Calculated properties

When Cs₂LiNiI₆ (P3̄m1, No. 164) is calculated with r²SCAN+U+rVV10, the partial DOS of Ni 3d states at EF per eV and Ni atom is 0.096 and the partial DOS of I 5p states at EF per eV and I atom is 0.57.